Computed values

RPBE gives Mo self-diffusion in bulk bcc Mo (remark: the same calculation in r2SCAN missed its lab check) an E_f(V_Mo) of 2.76 eV and an energy required to form a Mo self-interstitial of 7.41 eV.